Simulation summary

| Compound | Symmetry | System | Functional | Remark | κ_lat(200 K) [W/m·K] | κ_lat(400 K) [W/m·K] | κ_lat(600 K) [W/m·K] |
|---|---|---|---|---|---|---|---|
| zinc-blende AlP | F-43m | Cr on Al's site, charge +1, 2 unpaired electrons, no free-carrier scattering, 1e20 defects/cm³ | HSE06 (partly with r2SCAN force constants) + T-matrix and Boltzmann transport | the same calculation in r2SCAN missed its lab check on dopants that give free carriers; the defect's scattering is probably a little low; leaves out scattering by the defect's spin or reorientation | 94.7 | 49.0 | 33.6 |
| bixbyite indium(III) oxide | - | In-site B, In site with C2 point symmetry, q = +3, N_unpaired = 1, off-site B, no scattering by free carriers, 1×10²⁰ defects per cm³ | r2SCAN + T-matrix and Boltzmann transport | this method missed its lab check on dopants that give free carriers; the defect's scattering is probably a little low; leaves out scattering by the defect's spin or reorientation | 14.3 | 7.56 | 5.39 |
| zinc blende ZnSe | - | Se-site B, 1 × 10^20 defects per cm^3, each with charge -1 and 2 unpaired electrons, no phonon scattering by free carriers | PBEsol (partly with r2SCAN force constants) + T-matrix and Boltzmann transport | the same calculation in r2SCAN missed its lab check on dopants that give free carriers; the defect's scattering is probably a little low; leaves out scattering by the defect's spin or reorientation; from a small supercell, whose images affect the defect strongly | 19.9 | 10.4 | 6.77 |
| w-indium(III) nitride | - | In-site Si, q = +1, defect density 1×10²⁰ cm⁻³, without phonon-carrier scattering, orientational average | PBEsol (partly with r2SCAN force constants) + T-matrix and Boltzmann transport | the same calculation in r2SCAN missed its lab check on dopants that give free carriers; the defect's scattering is probably a little low; the host's gap nearly or wholly closes in this functional | 85.0 | 44.9 | 30.8 |
| zinc-blende InAs | F-43m | Br on As's site, charge +2, no free-carrier scattering, 1e20 defects/cm³ | PBEsol (partly with r2SCAN force constants) + T-matrix and Boltzmann transport | the same calculation in r2SCAN missed its lab check on dopants that give free carriers; the defect's scattering is probably a little low; the host's gap nearly or wholly closes in this functional | 16.7 | 9.13 | 6.14 |
| monoclinic gallium(III) oxide | - | Ga-site Bi, 1 × 10²⁰ charge-neutral defects per cm³ on octahedral gallium sites, mean over crystal directions | r2SCAN + T-matrix and Boltzmann transport | this method missed its lab check | 17.0 | 9.47 | 6.73 |
| wurtzite aluminum nitride | No. 186 | Cr interstitial, charge state +3, 3 unpaired electrons, free-carrier scattering neglected, defect concentration 1 × 10²⁰ cm⁻³, directionally averaged | PBEsol (partly with r2SCAN force constants) + T-matrix and Boltzmann transport | the same calculation in r2SCAN missed its lab check on dopants that give free carriers; the defect's scattering is probably a little low; leaves out scattering by the defect's spin or reorientation | 181 | 98.5 | 71.4 |
| monoclinic hafnia | - | Hf-site Cu, charge -2, 1 unpaired electron, off-site Cu, no free-carrier scattering, 1×10²⁰ cm⁻³, direction-averaged | PBEsol (partly with r2SCAN force constants) + T-matrix and Boltzmann transport | the same calculation in r2SCAN missed its lab check on dopants that give free carriers; the defect's scattering is probably a little low; leaves out scattering by the defect's spin or reorientation; the host's anharmonic force constants fit less well than usual | 14.6 | 7.89 | 5.61 |
| B1 magnesia | - | Mg-site As, uncharged, spin moment 1 μB per defect, 1e20 defects per cm³ | HSE06 (partly with r2SCAN force constants) + T-matrix and Boltzmann transport | the same calculation in r2SCAN missed its lab check; leaves out scattering by the defect's spin or reorientation | 52.3 | 29.4 | 19.9 |
| zinc blende Ge0.5Si0.5 | No. 216 | Ge-site Ag, modeled as ordered, q = -1 defects at 1E20/cm³, no phonon scattering by electrons or holes | HSE06 (partly with r2SCAN force constants) + T-matrix and Boltzmann transport | the same calculation in r2SCAN missed its lab check on dopants that give free carriers; rough, as its electronic state depends on the k-points; the real, disordered material conducts heat much less well; the force constants are rough | 41.2 | 26.2 | 20.6 |
| baddeleyite (zirconium dioxide) | - | O vacancy, fourfold-coordinated O site, neutral, defect concentration 1×10²⁰ cm⁻³, directionally averaged | HSE06 (partly with r2SCAN force constants) + T-matrix and Boltzmann transport | the same calculation in r2SCAN missed its lab check; the host's anharmonic force constants fit less well than usual; a lower structure may have been missed; this charge state may not be the stable one | 16.1 | 7.66 | 5.30 |
| cubic boron phosphide | - | Cl interstitial, [defect] = 1×10²⁰ cm⁻³, q = +1, ignoring scattering from mobile carriers | HSE06 (partly with r2SCAN force constants) + T-matrix and Boltzmann transport | the same calculation in r2SCAN missed its lab check on dopants that give free carriers; from a small supercell, whose images affect the defect strongly | 326 | 160 | 115 |